Q: What does PBEsol give for TlLiNiF4 (I4mm) (remark: doubtful)?
A: The hole eff. mass (directional harmonic avg.) is 5.774 m_e.

Task: estimate the PBEsol result for ScAlO3 (R32) (remark: doubtful).
Answer: hole eff. mass (directional harmonic avg.) 1.748 m_e

Task: estimate the PBEsol result for the indium gallium oxide InGaO3 (R-3, No. 148) (+0.8% (0001) biaxial strain).
Answer: hole eff. mass (directional harmonic avg.) 2.250 m_e, energy difference ΔE with respect to the unstrained lattice 1.524 meV/atom and average of the two in-plane principal stresses (tension taken as positive) 2.949 GPa

Q: What does PBE give for ordered PbS0.2Se0.8 (Immm, No. 71) (+1.2% [001] uniaxial strain)?
A: The hole eff. mass (directional harmonic avg.) is 0.139 m_e, the energy difference ΔE with respect to the unstrained lattice is 0.718 meV/atom and the σ_uniaxial (tensile > 0) is 0.666 GPa.

Task: estimate the PBEsol result for Na2CuClBr2 (P3m1).
Answer: hole eff. mass (directional harmonic avg.) 1.957 m_e

Q: What does r2SCAN give for the scandium aluminum gallium nitride Sc2AlGa3N6 (P2/m, No. 10) (remark: doubtful)?
A: The hole eff. mass (directional harmonic avg.) is 0.622 m_e.

Task: estimate the r2SCAN result for K2SeBr6 (Fm-3m) (remark: doubtful).
Answer: hole eff. mass (directional harmonic avg.) 1.075 m_e

Task: estimate the AM05 result for Ge2CO6 (C222, No. 21) (under 5 GPa) (remark: doubtful).
Answer: hole eff. mass (directional harmonic avg.) 2.774 m_e